| crystal | space group | case | functional | remark | ²⁷Al CQ [MHz] | asymmetry of the EFG tensor | site spin magnetisation (Voronoi-cell integration) [electrons] | s-orbital spin population in the atom's PAW sphere [electrons] | integrated p spin density inside the atomic PAW sphere [electrons] | d-projected spin magnetization within the atom's PAW sphere [electrons] |
|---|---|---|---|---|---|---|---|---|---|---|
| α-aluminum(III) oxide | - | Si_Al-O_i, charge 0, spin 1/2, about C1 symmetry, nucleus: Al with 6 O at 1.83 to 2.06 Å, 2.31 Å from the atom with the most spin | HSE06 | this charge is never the stable one | 4.61 | 0.51 | -0.008 | -0.002 | -0.004 | -0.001 |
| wurtzite aluminium nitride | P63mc | Sc_Al-H_i, charge 0, spin 1/2, about Cs symmetry, nucleus: Al with 4 N at 1.88 to 1.90 Å, 3.95 Å from the atom with the most spin, mean of 2 alike | HSE06 | this charge is never the stable one | 1.66 | 0.54 | 0.011 | 0.003 | 0.006 | 0.002 |